First-principles data

trigonal Cr₃TeI₇ (space group P3m1, trigonal) was studied in r2SCAN+U+rVV10, where its density of states effective mass for electrons equals 1.3 m₀, its 300 K effective density of conduction-band states NC equals 3.7e+19 per cm³, its splitting between the lowest CB and the next like-spin CB equals 0.03 eV, its separation between the spin-up and spin-down conduction band minima equals 1.72 eV, its hole effective mass mh* equals 1.2 m₀ and its mdh* equals 1.5 m₀.